Ti₂FePd₉ (#123) by r2SCAN meta-GGA → ΔE_f -0.50 eV/atom
Y₁₂Al₃O₅ (#230) by r2SCAN meta-GGA → ΔE_f -1.65 eV/atom
Li5YS4 (P2/m) by r2SCAN meta-GGA → ΔE_f -1.74 eV/atom
orthorhombic La₂TiO₅ by HSE06 hybrid DFT → ΔE_f -3.54 eV/atom